crystal & system & functional & result \\
\hline
the second transition state in the aqueous cleavage of the Si-O bond of Si(OSiH3)3-OH (a cluster model of SiO2) by H3PO4 & 3 further explicit waters, etchant at 1 mol/L, associative path; at this point: H transfer & B3LYP-D4/C-PCM & r(Si–O_leaving) 1.812 Å; absolute value of the imaginary frequency 405 cm-1 \\
bare CoSi2(111), ending in a Si-Co-Si trilayer & H2 adsorbed, 1.10 nm² cell & r²SCAN+rVV10 & Δμ per cell on adsorption (positive for positive end outward) 0.00 e Å; ΔΦ -0.01 eV; ZPVE contribution to the adsorption energy 0.01 eV; entropy of adsorption in the harmonic approximation at 250 °C and 1 bar -38 J/(mol K) \\